Simulation summary

| Crystal | Symmetry | Case | Functional | Remark | Result | expt. |
|---|---|---|---|---|---|---|
| orthorhombic HfRh5 | Cmmm | (001)-plane biaxial strain: +1%, cell clamped out of plane | PET-OMAD-S (machine-learned potential) | - | energy relative to the unstrained cell 4.527 meV/atom; mean in-plane stress, positive in tension 4.943 GPa | - |
| CdPb5O6 | - | 2D form, in the unit cell of CdSn5O6 | HSE06 | - | theoretical band gap 2.9 eV | - |
| Nb3S2 | I4/mmm | - | rVV10 | - | density of states within about 0.2 eV of the Fermi level 0.480 states/eV per atom; shear modulus (Hill average) 51.53 GPa; Young's modulus (Hill average) 126.1 GPa; elastic constant C11 294.7 GPa; elastic constant C12 97.67 GPa; elastic constant C13 20.46 GPa | - |
| trigonal V2WN3 | P3 | (0001) biaxial strain, ε = +2% | rev-vdW-DF2 | - | theoretical band gap 0.0 eV | - |
| monoclinic In3Al2PSb4 | Cm | under +4.5% shear between [010] and [001] | HSE06 | - | mean distance to the nearest neighbour 2.611 Å; shortest distance from P to its first shell of neighbours 2.392 Å; longest distance from P to its first shell of neighbours 2.594 Å | - |
| CrRh4NiAl2 | P4/mmm | on the lattice of CrRh4NiGa2 | TASK | - | net magnetic moment 0.6 μB per atom | - |
| monoclinic tin monosulfide | P2_1/m | (010) biaxial strain, ε = +1.5% | PBEsol | - | energy relative to the unstrained cell 1.708 meV/atom; mean in-plane stress, positive in tension 0.941 GPa | - |
| Ti4Ir2Si3Ge | Cm | - | HSE12+SOC | - | density of states within about 0.4 eV of the Fermi level 0.260 states/eV per atom | - |
| Zn2SSe | Cm | Cm order with 61% unlike pairs | r2SCAN | - | formation energy -0.9 eV per atom | - |
| monoclinic RuFeP4 | P2/m | - | rMS-RPBEl | - | formation energy -0.5 eV per atom | - |
| hexagonal Hf6CoGa2 | P-62m | - | PBEsol | - | reflectance at 589 nm 51.45 %; refractive index at 589 nm 3.519; refractive index at 193 nm 1.604 | - |
| Ba4CuAuAs2 | P4/mmm | - | LDA | doubtful: the gap is so narrow that the bands may be inverted | mean electron effective mass 0.12 electron masses | - |
| HfAu4Hg | C2/m | - | HSE06 | - | theoretical band gap 0.0 eV | - |
| monoclinic CoCu5 | P2/m | in the unit cell of AlCu5 | MACE-MPA-0 (machine-learned potential) | - | shear modulus (Hill average) 39.75 GPa; Young's modulus (Hill average) 106.0 GPa; Poisson's ratio (Hill average) 0.334; longitudinal speed of sound in a polycrystal 4.350 km/s; transverse speed of sound in a polycrystal 2.173 km/s; elastic Debye temperature 313.7 K | - |
| orthorhombic Sn3Ge4Si3 | Imm2 | (001) biaxial strain, ε = +1.5% | PBEsol | - | density of states within about 0.2 eV of the Fermi level 0.036 states/eV per atom; energy relative to the unstrained cell 3.538 meV/atom; mean in-plane stress, positive in tension 1.536 GPa | - |
| tetragonal TaIrNi2 | P4/mmm | - | HSE12s | - | bulk modulus 278 GPa | - |
| W5MoNi2 | P-4m2 | - | PET-OMat-S (machine-learned potential) | - | formation energy 0.1 eV per atom | - |
| hexagonal SrLiSb | P6_3/mmc | - | MACE-MPA-0 (machine-learned potential) | - | elastic constant C44 31.94 GPa; Poisson's ratio (Hill average) 0.191; longitudinal speed of sound in a polycrystal 4.194 km/s; transverse speed of sound in a polycrystal 2.593 km/s; elastic Debye temperature 280.9 K | - |
| fcc aluminum | - | - | r2SCAN | - | lattice constant a 3.989 Å; density 2.823 g/cm³; mean distance to the nearest neighbour 2.821 Å | a = 4.05 Å (99.5% purity), density 2.7 g/cm³ (fcc) |
| trigonal Ta4Cr2C3 | P3m1 | - | r2SCAN | - | lattice constant a 3.043 Å; lattice constant c 14.00 Å; density 12.77 g/cm³; mean distance to the nearest neighbour 2.096 Å | - |
| tetragonal BaYSb | I4/mmm | - | HSE06 | - | theoretical band gap 0.0 eV | - |
| double perovskite barium indium niobate | - | - | MACE-MPA-0+D3(BJ) (machine-learned potential) | - | volume 15 Å³ per atom | - |
| orthorhombic RuIrO4 | Cmmm | - | LDA | - | theoretical band gap 0.0 eV | - |
| tetragonal CsK3Cl8F4 | I4/mmm | - | r2SCAN | - | mean electron effective mass 0.57 electron masses | - |
| orthorhombic RhIn3 | Pnma | P = 4 GPa | PET-MAD-S 1.6 (machine-learned potential) | - | volume 20 Å³ per atom | - |
| rhombohedral CBrN | R3m | - | SevenNet-0+D3(BJ) (machine-learned potential) | - | formation energy 0.3 eV per atom | CBrN (Pmmn): formation enthalpy 33.58 kcal/mol (298 K) |
| Li4UO5 | I4/m | +2.25% biaxial strain in the (001) plane | N12 | - | lowest optical phonon at the zone centre (negative if imaginary) 138.3 cm⁻¹; mean electronic relative permittivity 4.163; long-wavelength refractive index (mean over directions) 2.040; birefringence (extraordinary less ordinary index) 0.087 | - |
| monoclinic Cd5HgO6 | C2/m | - | LAK | - | reflectance at 589 nm 20.41 %; refractive index at 589 nm 2.572; extinction coefficient at 589 nm 0.407; refractive index at 193 nm 1.905; extinction coefficient at 193 nm 0.963 | - |
| Ag7Zn3 | C2/m | - | r²SCAN+D4 | - | density of states within about 0.2 eV of the Fermi level 0.233 states/eV per atom | - |
| CaMg2S3 | C2/c | - | PBEsol | - | theoretical band gap 2.9 eV | - |
| XeC2O4F2 | C2/m | -3% biaxial strain in the (100) plane | rVV10 | without LO-TO splitting | highest zone-center phonon frequency 2279 cm⁻¹ | - |
| cubic FeCo2Zn | Fm-3m | - | BEEF-vdW | - | elastic constant C12 148.3 GPa; elastic constant C44 131.8 GPa; largest spin moment on one atom 2.667 μB; Poisson's ratio (Hill average) 0.320 | - |